With PBEsol on rescaled r2SCAN geometries, we obtain for the Mo-O pair (Mo on Al's site and interstitial O) in Al [Fm-3m] (108-site supercell) (remark: not checked against measurements; takes r2SCAN's k-mesh correction, which is too large for this functional; may not be converged with the k-mesh; only an order of magnitude, with no vibrational entropy) a log10 of the equilibrium pairing constant (the pairs' concentration over the product of the lone atoms', all per host atom, in dilute solution at 100 °C) of 2.3 and a log10 of the equilibrium pairing constant (the pairs' concentration over the product of the lone atoms', all per host atom, in dilute solution at 400 °C) of 1.9. Calculations on the interstitial C-C pair in Cu [Fm-3m, #225] (supercell with 108 lattice sites) with RPBE on rescaled r2SCAN geometries (remark: not checked against measurements; may not be converged with the k-mesh; only an order of magnitude, with no vibrational entropy) yield a log10 of the equilibrium pairing constant (the pairs' concentration over the product of the lone atoms', all per host atom, in dilute solution at 100 °C) of 2.3 and a log10 of the equilibrium pairing constant (the pairs' concentration over the product of the lone atoms', all per host atom, in dilute solution at 400 °C) of 1.7.